DFT results

When elemental ruthenium (space group Fm3̄m, No. 225) (pulled along [111] under a steady isostatic pressure of 8 GPa, otherwise free to deform, stress and strain zeroed after pressurization) is calculated with r2SCAN meta-GGA (remark: past the first instability in r2SCAN), the transverse strain perpendicular to the loading direction and to [11̄0] at 5% tensile strain is -0.8 %, the transverse strain perpendicular to the loading direction and to [11̄0] at 7.5% tensile strain is -1.2 %, the transverse strain perpendicular to the loading direction and to [11̄0] at 10% tensile strain is -1.5 %, the transverse strain perpendicular to the loading direction and to [11̄0] at 12.5% tensile strain is -1.8 %, the transverse strain perpendicular to the loading direction and to [11̄0] at 15% tensile strain is -2.1 % and the transverse strain perpendicular to the loading direction and to [11̄0] at 17.5% tensile strain is -2.5 %. When CdTe (space group F-43m) (in tension along [210], other stresses relaxed) is calculated with r2SCAN meta-GGA, the transverse strain perpendicular to the loading direction and to [001] at 1% tensile strain is -0.2 %, the transverse strain perpendicular to the loading direction and to [001] at 2.5% tensile strain is -0.5 %, the transverse strain perpendicular to the loading direction and to [001] at 5% tensile strain is -0.7 %, the transverse strain perpendicular to the loading direction and to [001] at 7.5% tensile strain is -0.9 %, the transverse strain perpendicular to the loading direction and to [001] at 10% tensile strain is -1.0 % and the transverse strain perpendicular to the loading direction and to [001] at 12.5% tensile strain is -0.8 %. We ran r2SCAN meta-GGA on zirconium trialuminide (space group I4/mmm, No. 139) (D0₂₃, [001] tension, lattice free to relax in all other stress components) and found that its lateral strain ε_lat parallel to [100] at 1% axial extension is -0.2 %, its lateral strain ε_lat parallel to [100] at 2.5% axial extension is -0.4 %, its lateral strain ε_lat parallel to [100] at 5% axial extension is -0.7 %, its lateral strain ε_lat parallel to [100] at 7.5% axial extension is -0.9 %, its lateral strain ε_lat parallel to [100] at 10% axial extension is -1.1 % and its lateral strain ε_lat parallel to [100] at 12.5% axial extension is -1.3 %. When platinum dialuminide (space group Fm3̄m, No. 225) (fluorite lattice, pulled along [110], free to deform laterally and in shear) is calculated with r2SCAN meta-GGA (remark: past the first instability in r2SCAN), the lateral strain ε_lat parallel to [001] at 17.5% axial extension is -3.7 %.